Formula	System	Theory	Remark	Average interatomic distance in the bonds that stretch [angstrom]
alpha-cristobalite SiO2 (101) surface carrying 4.9 × 10¹⁴ single silanols/cm²	band of the Si-O stretch of OH bonded to Hf and Si (one mode per cell) at the reacting site after the step O-Hf(OMe)3* + H2S → O-Hf(OMe)2(SH)* + MeOH (earlier: Hf(OMe)4 monomer binds at O-H and loses OMe as MeOH), 1.6 nm² cell	rev-vdW-DF2	the product may have lower forms	1.685